HSE06 on r2SCAN geometries run on amorphous indium zinc oxide with an atomic In:Zn ratio of 1:3, Zn atom (bonded to 5 O at 2.03 to 2.24 Å), sample 3, generated by quenching, no defect introduced (remark: such values missed their lab check; a learned potential made the glass) finished: quadrupole coupling C_Q of ⁶⁷Zn = 18.1 MHz
HSE06 on r2SCAN geometries run on amorphous In-Zn oxide (In:Zn = 1:5), O atom (bonded to 1 In and 3 Zn; 3.00 Å from the defect) at an O vacancy holding one H (charge +1; as H on metal; the missing O was bonded to 3 In; nearest metals In at 2.1 Å, In at 2.2 Å, In at 2.9 Å, In at 3.5 Å and Zn at 3.6 Å) (remark: such values missed their lab check; a learned potential made the glass) finished: quadrupole coupling C_Q of ¹⁷O = 1.72 MHz
r2SCAN+rVV10 on rescaled r2SCAN geometries run on Ta (space group Im-3m), bound vacancy–oxygen pair, vacancies in thermal equilibrium, H2O and H2 partial pressures of 1 bar each, neglecting compound formation (remark: not checked against measurements) finished: log10 of the solubility in O atoms per host atom (100 °C) = -5.4, log10 of the solubility in O atoms per host atom (400 °C) = -3.6, log10 of the solubility in O atoms per host atom (800 °C) = -2.6
rev-vdW-DF2 run on BH2OC(CF3)(CHC(CF3)(O)) adsorbed on Ir(111) (remark: a bond is so stretched that an adsorbate may be little more than its pieces; some starts fell apart, so it may be short-lived) finished: zero-point energy change on adsorption = -0.18 eV, net Bader charge on the adsorbate = -0.72 e, work function change on adsorption (one adsorbate per 1.61 nm²) = 0.14 eV, highest harmonic wavenumber of the adsorbate = 3052 cm-1
LAK on r2SCAN geometries run on amorphous In-Ga-Zn oxide (In:Ga:Zn = 3:2:1), In atom (bonded to 6 O; 2.29 Å from the defect) at an O vacancy holding one H (charge -1; as H on metal; the missing O was bonded to 2 In and 2 Ga; nearest metals In at 2.0 Å, In at 2.3 Å, Ga at 2.3 Å, Ga at 2.3 Å and In at 2.9 Å) (remark: such values missed their lab check, which had only other elements; a learned potential made the glass; it may ionize in a larger cell; metals trap two of the electrons, and in HSE06 such forms are almost never as stable as charge +1) finished: quadrupole coupling C_Q of ¹¹⁵In = 150 MHz
r2SCAN+rVV10 run on W(CO)6 adsorbed on Si0.5Ge0.5(100) with OH on the Si and H on the Ge of each dimer, on alternate sides of the row, molecularly adsorbed at 0.82 per nm² (remark: not checked against measurements; one random arrangement of the alloy) finished: adsorption energy (negative if bound) = -0.63 eV
HSE06 on r2SCAN geometries run on amorphous InGaZnO4 quenched at 3 K/ps, O atom (bonded to 1 In, 1 Ga and 1 Zn at 1.82 to 2.11 Å), sample 4, generated by quenching, no defect introduced (remark: such values missed their lab check; a learned potential made the glass; the sign means little, as η is near 1) finished: quadrupole coupling C_Q of ¹⁷O = 4.06 MHz
ωB97X-D3(BJ) run on post-reactive complex for MoF5 + Si2H6 → MoHF4 + SiH3SiH2F (ligand exchange, gas phase), spin doublet finished: Si-F distance (bond that the reaction forms) = 1.66 Å, Si-F Mayer bond order (bond that the reaction forms) = 0.86
HSE06 on r2SCAN geometries run on amorphous In-Ga-Zn oxide (In:Ga:Zn = 1:1:2), O atom (bonded to 4 Zn; 3.32 Å from the defect) at an O vacancy (charge 0; the missing O was bonded to 1 Ga and 3 Zn; nearest metals Ga at 1.4 Å, Zn at 1.7 Å, Zn at 2.0 Å, Zn at 2.2 Å and In at 2.9 Å) (remark: such values missed their lab check; a learned potential made the glass) finished: quadrupole coupling C_Q of ¹⁷O = -2.06 MHz
r²SCAN run on amorphous In-Ga-Zn-O (In:Ga:Zn = 1:1:4), O atom (bonded to 1 In and 3 Zn; 3.95 Å from the defect) at interstitial H (charge -1; as a hydroxyl; nearest metals Zn at 2.4 Å, Zn at 2.5 Å, Ga at 2.5 Å, Ga at 2.8 Å and In at 3.2 Å) (remark: not checked against measurements; a learned potential made the glass; it may ionize in a larger cell; metals trap two of the electrons, and in HSE06 such forms are almost never as stable as charge +1; includes a lasting rearrangement of the glass; without the cell's charged background, about 0.2 eV higher per unit of positive charge; with the core hole its sign may differ) finished: initial-state O 1s binding-energy shift (relative to its element's mean in the defect-free film) = -0.06 eV, initial-state O 1s binding-energy shift (relative to the same atom without the defect) = -0.16 eV
ωB97X-D3(BJ) run on gaseous Ga(SH)3⁺, doublet, cation of: tris(sulfanyl)gallium finished: zero-point energy = 0.789 eV, lowest harmonic wavenumber = 88 cm-1, highest harmonic wavenumber = 2724 cm-1
PBEsol ΔSCF on r2SCAN+rVV10 geometries run on Mo(110) with half a monolayer of O adsorbed at three-fold hollows in a (2×1) pattern, N atom (bonded to 2 C and Zr, and to Mo of the surface; one of 3 alike) of intact adsorbed ZrCp(NMe2)3, surface concentration Γ = 0.89 nm⁻² (remark: not checked against measurements; at best metastable, as a reacted form is lower) finished: core-level N 1s binding-energy shift (relative to N bonded to 2 C and Zr in gaseous ZrCp(NMe2)3, after adding the adsorbate-free surface's work function) = 0.20 eV